{"compound": "Sn4TeS3", "space_group": "Pmn21", "system": "(100) surface", "method": "band alignment in G0W0 (on r2SCAN's bands)", "G₀W₀ ionisation potential (IP) [eV]": 4.87, "G0W0 electron affinity [eV]": 4.02}
{"compound": "AsSe2", "space_group": "C2", "system": "(001) surface", "method": "band alignment in G0W0 (on r2SCAN's bands)", "G₀W₀ ionisation potential (IP) [eV]": 5.51, "E_vac − E_CBM (G0W0, most stable face) [eV]": 4.36}
{"compound": "barium lanthanum niobium oxide (Ba2LaNbO6)", "space_group": "C2/m", "system": "(111) face", "method": "band alignment in G0W0 (on r2SCAN's bands)", "G₀W₀ ionisation potential (IP) [eV]": 6.61, "E_vac − E_CBM (G0W0, most stable face) [eV]": 1.66}
{"compound": "MgCdGe2P4 (110) surface", "space_group": "I-4", "method": "band alignment in G0W0 (on r2SCAN's bands)", "G₀W₀ ionisation potential (IP) [eV]": 6.13, "G0W0 electron affinity [eV]": 3.86, "G0W0 driving force for photocatalytic hydrogen evolution at pH 7 [eV]": 0.17, "hole driving force for water oxidation (G0W0, pH 7) [eV]": 0.87, "G₀W₀ minimum band-edge margin for overall water splitting at neutral pH on the lowest-energy surface [eV]": 0.17}
{"compound": "magnesium mercury cadmium selenide (Mg2HgCdSe4)", "space_group": "I-42m", "system": "(110) face, atoms: as cut", "method": "band alignment in G0W0 (on r2SCAN's bands)", "remark": "from the mean of two faces 0.9 eV apart", "G₀W₀ ionisation potential (IP) [eV]": 6.31, "G0W0 electron affinity [eV]": 3.93}
{"compound": "thallium scandium oxide (TlScO2)", "space_group": "Pmmn", "system": "(001) face", "method": "band alignment in G0W0 (on r2SCAN's bands)", "G₀W₀ ionisation potential (IP) [eV]": 5.25, "G0W0 electron affinity [eV]": 3.82}
{"compound": "silver zinc gallium selenide (AgZn3GaSe5)", "space_group": "P1", "system": "(021) face", "method": "band alignment in G0W0 (on r2SCAN's bands)", "remark": "a learned potential puts a cut that couldn't be used 0.06 J/m² lower", "G₀W₀ ionisation potential (IP) [eV]": 6.72, "E_vac − E_CBM (G0W0, most stable face) [eV]": 4.49}
{"compound": "barium sulfide (Ba2S3)", "space_group": "I4_1md", "system": "(100) face", "method": "band alignment in G0W0 (on r2SCAN's bands)", "G₀W₀ ionisation potential (IP) [eV]": 5.14, "E_vac − E_CBM (G0W0, most stable face) [eV]": 1.77}
{"compound": "Mg2Cd3TeS4", "space_group": "I-4m2", "system": "(100) surface", "method": "band alignment in G0W0 (on r2SCAN's bands)", "G₀W₀ ionisation potential (IP) [eV]": 6.41, "E_vac − E_CBM (G0W0, most stable face) [eV]": 4.18}
{"compound": "Ge3TeS2 (11-20) surface", "space_group": "P3m1", "method": "band alignment in G0W0 (on r2SCAN's bands)", "remark": "a learned potential puts a cut that couldn't be used 0.12 J/m² lower", "G₀W₀ ionisation potential (IP) [eV]": 5.12, "G0W0 electron affinity [eV]": 4.41, "G0W0 hole injection barrier from GaAs at the lowest-energy surface [eV]": -0.61, "lower of the electron and hole barriers from GaAs (G0W0) [eV]": -0.61, "conduction-band discontinuity ΔEC with respect to GaAs (one-shot GW, lowest-energy surface) [eV]": -0.24}
{"compound": "AsS2 (001) surface", "space_group": "C2/m", "method": "band alignment in G0W0 (on r2SCAN's bands)", "G₀W₀ ionisation potential (IP) [eV]": 5.77, "E_vac − E_CBM (G0W0, most stable face) [eV]": 4.20}
{"compound": "thallium telluride (Tl2Te3)", "space_group": "Cc", "system": "(010) face", "method": "band alignment in G0W0 (on r2SCAN's bands)", "G₀W₀ ionisation potential (IP) [eV]": 5.05, "E_vac − E_CBM (G0W0, most stable face) [eV]": 4.30}